Simulation summary

At the DFT (r2SCAN) level, Ca4Cu5O10 (space group Cmme, orthorhombic) shows a nearest-neighbour Cu–O distance of 1.82 angstrom and a nearest-neighbour Ca–O distance of 2.31 angstrom.

According to r2SCAN+rVV10, C10H10O7 (space group P-1) has a nearest-neighbour H–O distance of 0.98 angstrom, a nearest-neighbour C–H distance of 1.08 angstrom, a nearest-neighbour C–O distance of 1.22 angstrom and a shortest C–C distance of 1.39 angstrom.

According to DFT (r2SCAN), Sc4FeZn (space group C2/c) has a nearest-neighbour Sc–Fe distance of 2.58 angstrom and a nearest-neighbour Sc–Zn distance of 2.83 angstrom.

At the DFT (r2SCAN) level, AuSn4Sb (space group Cmcm, orthorhombic) shows a nearest-neighbour Au–Sn distance of 2.73 angstrom, a nearest-neighbour Au–Sb distance of 2.94 angstrom and a shortest Sn–Sn distance of 2.97 angstrom.